DFT results

crystal	symmetry	theory	result	observed
C14H26CdN2O14S2	P-1	r2SCAN+rVV10 shifted to the HSE06 gap	long-wavelength refractive index 1.74; ε∞ 3.03; index of refraction at 589 nm 1.81; long-wavelength birefringence 0.398; 589 nm birefringence 0.521; Abbe number 12	-
orthorhombic lithium hexafluoroferrate	-	r2SCAN+U shifted to the HSE06 gap	long-wavelength refractive index 1.47; ε∞ 2.15; index of refraction at 589 nm 1.48; long-wavelength birefringence 0.023; 589 nm birefringence 0.025; Abbe number 56	-
C18H15Cl3O2	P-1	r2SCAN+rVV10 shifted to the HSE06 gap	long-wavelength refractive index 1.86; ε∞ 3.48; index of refraction at 589 nm 1.97; long-wavelength birefringence 0.484; 589 nm birefringence 0.610; Abbe number 9.1	-
AcRhB2O6	R-3	r2SCAN shifted to the HSE06 gap	long-wavelength refractive index 1.95; ε∞ 3.81; index of refraction at 589 nm 2.00; long-wavelength birefringence 0.131; 589 nm birefringence 0.153; Abbe number 28	-
cubic perovskite PaRbO3	-	r2SCAN shifted to the HSE06 gap + SOC	long-wavelength refractive index 1.93; ε∞ 3.74; index of refraction at 589 nm 1.97; Abbe number 37; direct-transition absorption onset at α = 1 × 10⁴ cm⁻¹ 5.23 eV; computed offset of the absorption onset above the band gap 0.93 eV	-
In2PbBr6	R3	r2SCAN shifted to the HSE06 gap + SOC	long-wavelength refractive index 2.17; ε∞ 4.70; index of refraction at 589 nm 2.28; long-wavelength birefringence 0.025; 589 nm birefringence 0.033; Abbe number 12	-
SrAs	P-62m	r2SCAN+rVV10 shifted to the HSE06 gap	long-wavelength refractive index 2.73; ε∞ 7.45; index of refraction at 589 nm 3.28; long-wavelength birefringence 0.681; 589 nm birefringence 1.303; direct-transition absorption onset at α = 1 × 10⁴ cm⁻¹ 1.98 eV	-
TlBeCrTe3	P21/m	r2SCAN+rVV10 shifted to the HSE06 gap	long-wavelength refractive index 3.40; ε∞ 11.6; index of refraction at 589 nm 3.62; long-wavelength birefringence 0.271; 589 nm birefringence 0.252; direct-transition absorption onset at α = 1 × 10⁴ cm⁻¹ 1.21 eV	-
titanite (calcium titanium silicate)	C2/c	r2SCAN shifted to the HSE06 gap	long-wavelength refractive index 1.94; ε∞ 3.77; index of refraction at 589 nm 1.99; long-wavelength birefringence 0.157; 589 nm birefringence 0.181; Abbe number 27	refractive index 1.907 (sphene (titanite), at 589 nm, middle principal value); CaTiSiO5 (sphene): size of the birefringence 0.12 (at 589 nm)
NpNaKCl6	P-31c	r2SCAN+rVV10 shifted to the HSE06 gap	long-wavelength refractive index 1.65; ε∞ 2.72; index of refraction at 589 nm 1.67; long-wavelength birefringence 0.010; 589 nm birefringence 0.011; Abbe number 36	-
Mo2HoKO8	Pbcn	r2SCAN shifted to the HSE06 gap	long-wavelength refractive index 1.95; ε∞ 3.79; index of refraction at 589 nm 1.99; long-wavelength birefringence 0.017; 589 nm birefringence 0.015; Abbe number 29	-
OsNiNa2O6	P21/c	r2SCAN+U shifted to the HSE06 gap	long-wavelength refractive index 2.81; ε∞ 7.91; index of refraction at 589 nm 3.59; long-wavelength birefringence 0.029; 589 nm birefringence 0.063; direct-transition absorption onset at α = 1 × 10⁴ cm⁻¹ 2.15 eV	-